Computed values

We ran B3LYP-D4/C-PCM on the intermediate in the aqueous cleavage of the Ga-P bond of Ga(OH)2(H2O)-PH2 (a cluster model of GaP) by acid hydrolysis with H3O⁺ (no further explicit waters, etchant at 1 mol/L, hydrolysis; at this point: with the bond whole and no new group other than water on the metal) and found that its Ga-P distance (bond to the leaving group) is 2.398 Å.
We ran r2SCAN+rVV10//rev-vdW-DF2 on the reaction SiClI2* → SiI2* + Cl* on Si-terminated ZrSi2(021) (axes c < a < b) (remark: not checked against measurements) and found that its reaction energy (each species adsorbed separately) is -0.77 eV.
We ran DD-r2SCAN on Ir in an interstitial position in gallium nitride (total magnetic moment 0 μB for q = +1 and 1 μB for q = 0) (remark: a lower electronic state was found; such values missed their lab check) and found that its emission width at 0 K (electron capture at charge +1) is 0.29 eV and its emission width at 0 K (hole capture at charge 0) is 0.33 eV.
We ran r2SCAN-D4//ωB97X-D3(BJ) on the gas-phase dissociative ionization e⁻ + SnMe3(OPh) → SnMe3⁺ + OPh + 2 e⁻ (remark: not checked against measurements) and found that its thermochemical threshold energy at 0 K is 9.15 eV.
We ran r2SCAN ΔSCF on HSE06 geometries on a Si atom (bonded to 3 O at 1.62 to 1.67 Å and 1 Si at 2.52 Å; 1.4 Å from the defect's centre; 2.4 Å into the amorphous SiO2 from the Si0.75Ge0.25/SiO2 interface at the channel's upper face) at an O vacancy (charge 0; 2.2 Å into the amorphous SiO2 from the Si0.75Ge0.25/SiO2 interface at the channel's upper face) in a stack of HfO2/SiO2 on Si0.75Ge0.25(001) strained to Si (remark: atoms' shifts narrowly missed their lab check; one small model of the interface; the alloy is an ordered stand-in; the frozen core made Si's shifts 12% too large in test molecules; includes this model's interface dipole) and found that its core-level Si 2p binding-energy shift (relative to the mean line inside the Si0.75Ge0.25 without the defect) is 3.19 eV.
When gaseous CuH (name: copper monohydride) is calculated with ωB97M-V//ωB97X-D3(BJ), the Cu 3d share of the orbital emptied by vertical ionization is 37 %, the Cu 4s share of the orbital emptied by vertical ionization is 34 %, the H 1s share of the orbital emptied by vertical ionization is 26 % and the root-mean-square radius of the orbital emptied by vertical ionization is 1.3 Å.
We ran HSE06 + Boltzmann transport with a constant mean free path on Nb3Si2 [P4/mbm] (r2SCAN structure) (remark: the same calculation in r2SCAN missed its lab check) and found that its ordinary weak-field Hall coefficient at 295 K (negative if electron-like) (field along a) is -1.21 ×10⁻¹⁰ m³/C, its ordinary weak-field Hall coefficient at 295 K (negative if electron-like) (field along c) is -4.18 ×10⁻¹⁰ m³/C and its ordinary weak-field Hall coefficient at 295 K (negative if electron-like) (averaged over directions) is -2.20 ×10⁻¹⁰ m³/C.
When atomic O adlayer on Al/Ni-terminated NiAl(110) (surface cell area 0.94 nm²) is calculated with r2SCAN+rVV10//rev-vdW-DF2 (remark: not checked against measurements; the surface itself rearranges; at best metastable in rev-vdW-DF2; may be far too high, as forms that rebuild the surface were set aside), the mean formation energy per adsorbate (14.9 per nm², against O2(g)) is -3.41 eV.